Within r²SCAN+rVV10, the reaction O-SiMe3* + N2O → O-SiMe2(OMe)* + N2 (oxidant's insertion; following O-H* + SiMe3(NMe2) → O-SiMe3* + HNMe2; the grafted Si is bonded to one O of the surface) on α-cristobalite SiO2(101) with 4.9 single silanols per nm² (1.63 nm² cell) is found to have a new Si-O bond length in the product of 1.66 Å and a new C-O bond length in the product of 1.42 Å.